{"formula": "Ba2Pt4InSn", "sg": "P-3m1", "case": "(10-10) surface, 4.0 Å film", "xc": "HSE06", "remark": "doubtful: it includes the strain energy of another functional's geometry", "E_surf [J m-2]": 1.06}
{"formula": "Ba3Au", "sg": "Cmcm", "case": "(110) slab, slab thickness = 12.6 Å", "xc": "PBEsol", "E_surf [J m-2]": 0.48}
{"formula": "Pt7Ag6", "sg": "R-3m", "case": "(10-11) slab, slab thickness = 9.0 Å", "xc": "PET-OMat-S (machine-learned potential)", "E_surf [J m-2]": 1.10}
{"formula": "TiTe (titanium monotelluride)", "sg": "Pnma", "case": "(001) slab, slab thickness = 10.0 Å", "xc": "r2SCAN", "E_surf [J m-2]": 0.83}
{"formula": "Rb2RuCl5Br", "sg": "I4mm", "case": "(100) slab, slab thickness = 3.5 Å", "xc": "r2SCAN", "remark": "doubtful: the reference from which the result counts may be unsound", "E_surf [J m-2]": 0.13}
{"formula": "Fr2PtH2", "sg": "I4/mmm", "case": "(100) slab, slab thickness = 8.8 Å", "xc": "MS-PBEl", "remark": "doubtful: it includes the strain energy of another functional's geometry", "E_surf [J m-2]": 0.30}
{"formula": "BaAu5", "sg": "P6/mmm", "case": "(10-10) slab, slab thickness = 16.0 Å", "xc": "PET-OMAD-S (machine-learned potential)", "E_surf [J m-2]": 1.06}
{"formula": "Co7Cu", "sg": "Imm2", "case": "(100) slab, slab thickness = 6.1 Å", "xc": "r2SCAN", "E_surf [J m-2]": 2.42}
{"formula": "LaPdSi", "sg": "I41md", "case": "(100) slab, slab thickness = 8.5 Å", "xc": "HSE06", "remark": "doubtful: it includes the strain energy of another functional's geometry", "E_surf [J m-2]": 1.27}
{"formula": "Sc2N", "sg": "P63mc", "case": "(11-20) slab, slab thickness = 8.0 Å", "xc": "PET-OMAD-S (machine-learned potential)", "remark": "doubtful: the cells may differ in a second way, such as a distortion that only some of them made, so their differences needn't come from the stated change", "E_surf [J m-2]": 1.60}
{"formula": "NdN", "sg": "Fm-3m", "case": "(110) surface, 3.5 Å film", "xc": "PBEsol+SOC", "E_surf [J m-2]": 1.09}
{"formula": "CaPtGe", "sg": "P21/c", "case": "(001) slab, slab thickness = 3.5 Å", "xc": "r2SCAN+SOC", "remark": "doubtful: it includes the strain energy of another functional's geometry", "E_surf [J m-2]": 1.25}
{"formula": "Al", "sg": "I4/mmm", "case": "(110) surface, 4.0 Å film", "measured": "Al (Fm-3m): mean surface energy 0.98 J/m²", "xc": "AM05", "remark": "doubtful: it includes the strain energy of another functional's geometry", "E_surf [J m-2]": 1.28}
{"formula": "Sc6NiZn5", "sg": "Cmmm", "case": "(010) surface, 6.9 Å film", "xc": "HSE06", "remark": "doubtful: it includes the strain energy of another functional's geometry", "E_surf [J m-2]": 1.51}
{"formula": "ordered Ta0.5Nb0.5W0.5Mo0.5", "sg": "P4mm", "case": "(110) slab, slab thickness = 6.8 Å", "xc": "vdW-DF-C09", "remark": "doubtful: it includes the strain energy of another functional's geometry", "E_surf [J m-2]": 3.39}
{"formula": "La4InGa2", "sg": "R-3m", "case": "(10-11) slab, slab thickness = 8.9 Å", "xc": "mBEEF", "remark": "doubtful: it includes the strain energy of another functional's geometry", "E_surf [J m-2]": 0.73}